Mn substituting for Si at the coincidence interface of Si-terminated CoSi2(111) with N-terminated wurtzite AlN(000-1), one solute atom per 1.10 nm², matched at 9:13 surface cells, rotated by 13.9°, AlN strained by 0.7% and 0.7%
functional: DFT-r2SCAN
remark: not checked against measurements; an idealized interface, with no sites tried inside the AlN; the conductor would break within itself first; includes a transfer of charge that parted faces wouldn't have
E_seg at the AlN fracture surface vs. a bulk CoSi2 substitutional site (negative = bound): -2.15 eV